Task: estimate the r2SCAN+rVV10 result for P42/n Zr3Si(100) on I4/mmm Sr2ZnN2(001) (remark: this method failed a lab check: work of separation).
Answer: work of separation per unit area 2.16 J/m^2

Task: estimate the r2SCAN result for Si(100) covered by PtSn2.
Answer: interfacial energy γ 0.57 J/m^2

Task: estimate the HSE06+SOC result for an AlN/AlxGa1−xN (x = 0.1875) heterostructure, pseudomorphic on AlN(0001).
Answer: CBO (Al0.1875Ga0.8125N relative to AlN) -1.211 eV, computed E_g(AlN) 5.636 eV and computed E_g(Al0.1875Ga0.8125N) 3.693 eV

Q: What does r2SCAN+rVV10 give for PdCu3(100) on ferroelectric orthorhombic HfO2(100)?
A: The smallest cross-interface atomic separation is 1.94 angstrom and the interface dipole barrier is 0.40 eV.

Task: estimate the HSE06 result for MgGeAs2(110) deposited on MgGeP2(110) (remark: not checked against measurements).
Answer: VBO (MgGeAs2 relative to MgGeP2) 0.46 eV and CBO (MgGeAs2 relative to MgGeP2) -0.09 eV

Q: What does r2SCAN give for crystalline Ta on amorphous HfSiO4 with 2 O/nm² between them (remark: a learned potential made the glass)?
A: The vacuum WF of the gate electrode with the dielectric removed is 4.663 eV and the work of separation with slabs frozen at the interface geometry is 2.005 J/m^2.

Q: What does r2SCAN+rVV10 give for RbDyS2(11-20) on SnO(001)?
A: The work of separation per unit area is 0.36 J/m^2, the smallest cross-interface atomic separation is 3.34 angstrom and the interface dipole barrier is -0.40 eV.

Task: estimate the r2SCAN+rVV10 with HSE06 band edges result for AlInP2(100) [zincblende (110)] deposited on GaP(110) (remark: not checked against measurements).
Answer: VBO (AlInP2 relative to GaP) -0.06 eV and CBO (AlInP2 relative to GaP) -0.08 eV

Task: estimate the r2SCAN+rVV10 result for TiAl(110) on AgInTe2(001).
Answer: smallest cross-interface atomic separation 2.73 angstrom and interface dipole barrier -1.29 eV

Q: What does r2SCAN give for SiGe(100) covered by IrO2?
A: The interfacial energy γ is -3.68 J/m^2.

Task: estimate the r2SCAN+rVV10 result for SrMg2Sb2(0001) on TiS2(0001).
Answer: work of separation per unit area 0.85 J/m^2, smallest cross-interface atomic separation 2.49 angstrom and interface dipole barrier -2.32 eV

Q: What does r2SCAN+rVV10 give for NdSF(001) on SiC(100) [F-43m]?
A: The smallest cross-interface atomic separation is 1.80 angstrom.

Task: estimate the r2SCAN+rVV10 with HSE06 band edges result for TiSi2(001) [Cmcm] on AgAlSe2(110) (remark: this method failed a lab check: a barrier's change between two metals on one substrate).
Answer: Schottky barrier Φ_n 0.45 eV and Schottky barrier Φ_p 1.86 eV

Q: What does HSE06+SOC give for an AlAs1−xPx (x = 0.9375)/GaAs1−xPx (x = 0.875) heterostructure, pseudomorphic on GaP(001)?
A: The CBO (GaAs0.125P0.875 relative to AlAs0.0625P0.9375) is 0.604 eV, the VBO (AlAs0.0625P0.9375 relative to GaAs0.125P0.875) is -0.645 eV, the computed E_g(AlAs0.0625P0.9375) is 2.135 eV and the computed E_g(GaAs0.125P0.875) is 2.095 eV.

Task: estimate the r2SCAN+rVV10 result for HfSiS(001) on GaP(100) (remark: this method failed a lab check: work of separation).
Answer: work of separation per unit area 0.32 J/m^2

Task: estimate the r2SCAN with hybrid band edges result for a-Ta0.7Sc0.3O2.2 on 4H-SiC (remark: a learned potential made the glass; this method failed a lab check: barrier for electrons).
Answer: CBO (Ta0.7Sc0.3O2.2 relative to 4H-SiC) 0.489 eV

Q: What does r2SCAN+rVV10 with HSE06 band edges give for ScPtSb(100) deposited on MgO(100)?
A: The VBO (ScPtSb relative to MgO) is 3.28 eV and the CBO (ScPtSb relative to MgO) is -2.64 eV.

Q: What does r2SCAN+rVV10 give for monoclinic HfO2(10-1) on RbSmSe2(10-11)?
A: The work of separation per unit area is 0.89 J/m^2, the smallest cross-interface atomic separation is 2.30 angstrom and the interface dipole barrier is 1.15 eV.

Q: What does r2SCAN give for Rh3Te2 on Si(111)?
A: The interfacial energy γ is -1.13 J/m^2.

Task: estimate the HSE06 result for B-doped CoSi2/Si(001) interface, 7-fold model (B on Si site) (1.69×10¹⁴ per cm²) (remark: another sort of site lies lower; an idealized interface; the same calculation in r2SCAN failed its lab check).
Answer: change in the conduction-band Schottky barrier with dopant segregation (doped − undoped) 0.29 eV

Q: What does r2SCAN+rVV10 with HSE06 band edges give for SiGe(110) deposited on Sr3SiO(001)?
A: The VBO (SiGe relative to Sr3SiO) is -0.52 eV and the CBO (SiGe relative to Sr3SiO) is -0.19 eV.

Task: estimate the r2SCAN+rVV10 result for Fm-3m Au(111) on I-42d AgGaSe2(103).
Answer: smallest cross-interface atomic separation 2.45 angstrom and interface dipole barrier -0.44 eV

Q: What does r2SCAN+rVV10 with HSE06 band edges give for R-3 ZnPdF6(01-12) on P42/nmc ZrO2(001)?
A: The VBO (ZnPdF6 relative to ZrO2) is -1.35 eV and the CBO (ZnPdF6 relative to ZrO2) is -3.14 eV.

Task: estimate the r2SCAN+rVV10 result for hexagonal NbN(10-10) on RbNdSe2(10-14) (remark: this method failed a lab check: work of separation).
Answer: work of separation per unit area 0.47 J/m^2